BiSiTe₃ (P3̄1m), two-dimensional structure, 2 monolayers; HSE06+D3; ⟨dNN⟩ 2.598 Å; thickness between the outermost atoms 11.36 Å; mean layer spacing 7.394 Å
ordered W₀.₅Mo₀.₅S₁.₅Se₀.₅ (P2/m), two-dimensional structure, 1 monolayer; HSE06+D3; computed band gap 2.20 eV
La₂O₅Te₂Zr₂(101) (I4/mmm), 12.2 Å thin film; PBEsol; computed Eg^dir 1.072 eV
MnP-type PtSi, Nb_Si, sublattice concentration 1/16; r²SCAN; ΔE_sub 1.38 eV